First-principles data

Compound; System; Functional; d_min(O–Mo), adsorbate O to surface Mo [Å]
incoming O atom adsorbed on Mo(110) with 7.1 F per nm² already on the surface; slab area 1.12 × 10⁻¹⁴ cm² per cell; rev-vdW-DF2; 2.02